Calculated properties

tetragonal NpAsTe [P4/nmm]; r²SCAN; net magnetization 1.18 μB/atom
alpha-O [C2/m], started as C2/m; r²SCAN; net magnetization 1.00 μB/atom
tetragonal TiMnPd$_{6}$ [P4/mmm]; HSE06; net magnetization 0.57 μB/atom
orthorhombic BaCoO$_{2}$ [Cmme], under biaxial strain of -1.5% in the (010) plane; r²SCAN; net magnetization 0.00 μB/atom
hexagonal FeO [P6$_{3}$/mmc], magnetic ordering: 120° spiral; LDA; net magnetization 0.00 μB/atom
orthorhombic Na$_{2}$FeH$_{4}$ [Fmmm], parallel magnetic moments; LDA; net magnetization 0.12 μB/atom
Au5Ni4 [C2/m]; r²SCAN (remark: doubtful); net magnetization 0.21 μB/atom
Ru5Ir2Si2Ge2 [P3m1]; r²SCAN; net magnetization 0.18 μB/atom
tetragonal CaRuO$_{4}$ [I4$_{1}$/amd], under biaxial strain of -1% in the (001) plane; HSE06; net magnetization 0.00 μB/atom
cubic ScCo$_{2}$ [Fd-3m]; PBEsol+SOC; net magnetization 0.43 μB/atom
orthorhombic ordered CrSeCl$_{0.5}$I$_{0.5}$ [Pmm2], under biaxial strain of +1% in the (001) plane; HSE12s; net magnetization 1.00 μB/atom
Fe7Al2 [P-3m1]; r²SCAN; net magnetization 1.85 μB/atom
orthorhombic Mn$_{3}$Pt$_{4}$Ni [Cmmm], [100] axis strained by +3.6%, remaining dimensions unchanged; r²SCAN; net magnetization 0.00 μB/atom
tetragonal MnPtCu$_{2}$ [I4/mmm], parallel magnetic moments; r2SCAN-L; net magnetization 1.06 μB/atom
trigonal TiV$_{3}$S$_{5}$Te$_{3}$ [P3m1]; HSE06+D3(BJ); net magnetization 0.27 μB/atom
hexagonal Mn$_{6}$NiBi$_{2}$ [P-62m], (10-10)-plane biaxial strain: -3%, cell clamped out of plane; rev-vdW-DF2; net magnetization 0.03 μB/atom
monoclinic AgNiI$_{4}$ [C2], strained +1.5% in shear between [010] and [100]; GAM; net magnetization 0.00 μB/atom
tetragonal SmCoSi [P4/nmm], pressure: 9 GPa; PBEsol; net magnetization 1.97 μB/atom
Cs2UI6 [P-3m1, No. 164]; v2-sregTM; net magnetization 0.22 μB/atom
Y$_{2}$Mo$_{2}$O$_{7}$ pyrochlore, under biaxial strain of -1% in the (001) plane; r²SCAN; net magnetization 0.36 μB/atom
NdAs2O4Cl [P4/mmm]; HSE06; net magnetization 0.38 μB/atom
rhombohedral SrLa$_{2}$RuO$_{6}$ [R-3]; HSE12; net magnetization 0.20 μB/atom
trigonal BaFeIrO$_{6}$ [P312], pressure: 1.5 GPa; r2SCAN-L (remark: doubtful); net magnetization 0.11 μB/atom
tetragonal MnPd$_{7}$ [I4/mmm]; r²SCAN; net magnetization 0.00 μB/atom
2H delafossite CuCrO$_{2}$, (0001)-plane biaxial strain: +1.5%, cell clamped out of plane; r²SCAN; net magnetization 0.75 μB/atom
tetragonal Co$_{4}$PtPd$_{2}$Ni$_{3}$ [P4mm], pressure: 20 GPa; HSE06 (remark: doubtful: the run may have ended in a false, metastable or unconverged electronic or spin state); net magnetization 1.08 μB/atom
cubic ScTiMn$_{4}$ [F-43m], ++−− spin pattern; LDA; net magnetization 0.00 μB/atom
Mg3MnO4 [Pmmm]; HISS; net magnetization 0.00 μB/atom
tetragonal Ti$_{4}$CoCu$_{8}$Al$_{3}$ [P4/mmm], under biaxial strain of +0.8% in the (001) plane; HSE06 (remark: doubtful: the cells may be in different spin or electronic states, so their differences needn't come from the stated change); net magnetization 0.36 μB/atom
cubic Fe$_{3}$Al [Fm-3m], under biaxial strain of -1% in the (111) plane; WC; net magnetization 1.47 μB/atom; vs lab value: unstrained Fe3Al (Fm-3m): saturation moment per atom 1.3 μB
rhombohedral V$_{3}$IrNi$_{3}$Si$_{5}$ [R3m]; PBEsol; net magnetization 0.08 μB/atom
orthorhombic TaCo$_{6}$Ti$_{5}$ [Cmmm], pressure: 5 GPa; LDA (remark: doubtful); net magnetization 0.00 μB/atom